Simulation summary

Q: What does optB88-vdW give for PbSi4GeC4 in Cm (remark: doubtful: it includes the strain energy of another functional's geometry)?
A: The energy of formation is 0.33 eV/atom.

Task: estimate the SG4 result for rhombohedral WMoSi3C5 in No. 160.
Answer: energy of formation 0.21 eV/atom

Q: What does r2SCAN meta-GGA give for hexagonal Hf4SiC2P in No. 187?
A: The energy of formation is -1.06 eV/atom.

Task: estimate the optB88-vdW result for cubic MgRhAgGa in No. 216.
Answer: energy of formation -0.36 eV/atom